orthorhombic dicalcium silicide, yttrium atom occupying a calcium lattice site, site 4c at 0.15 0.25 0.58 | r²SCAN with HSE06 band edges (remark: further charges may be stable) | charge-state transition level (1+/0) referenced to the VBM: 0.70 eV | charge-state transition level (1+/0) under the CBM: 0.01 eV
VCu$_3$TeS$_3$ in R3m, No. 160, (10$\bar{1}$1) surface, terminated by a half-occupied layer of Cu, with 2 S beneath, from the bulk band edges | HSE06 | ionization potential: 4.8 eV
Ru$_2$Y$_5$O$_{12}$ in C2/m, No. 12, (100) surface, Y-terminated, with Y and 2 O beneath, from the bulk band edges | HSE06 | EA: 2.0 eV
Hg4BeSe5 in I-4, Br on Se's site, site 2c at 0 0.5 0.25 | r²SCAN+rVV10 with HSE06 band edges | charge-state transition level (1+/0) referenced to the VBM: 0.62 eV | charge-state transition level (1+/0) under the CBM: 0.00 eV
Ru$_3$Hf$_2$Sb$_2$ in R3m, No. 160, (01$\bar{1}$2) surface, terminated by a half-occupied layer of Ru, with 2 Sb beneath, from the bulk band edges | r2SCAN | EA: 3.7 eV
chalcopyrite SnBeAs$_2$ in I$\bar{4}$2d, No. 122, tin-on-arsenic antisite, in the growth that favours it most | r²SCAN with HSE06 band edges | ΔH$_f$ (E$_F$ = E$_{VBM}$ + E$_g$/2): 1.16 eV
PrSO$_4$Cl in P2$_1$/c, No. 14, (11$\bar{2}$) surface, O-terminated, with O beneath, from the bulk band edges | r2SCAN (remark: 4f levels left out) | ionization potential: 8.2 eV
C$_4$H$_{20}$MnN$_4$Te$_2$ in C2/c, No. 15, neutral nitrogen vacancy, site 8f at 0.11 0.24 0.05, N-rich | r²SCAN+rVV10 | energy of formation: 1.4 eV